{"compound": "low-density amorphous InGaZnO4 (5.24 g/cm³)", "system": "O atom (bonded to 1 In and 2 Zn at 1.89 to 2.08 Å), quenched sample no. 6, free of defects", "method": "LAK on r2SCAN geometries", "remark": "such values missed their lab check; a learned potential made the glass", "nuclear quadrupole coupling constant C_Q of ¹⁷O [MHz]": 4.87}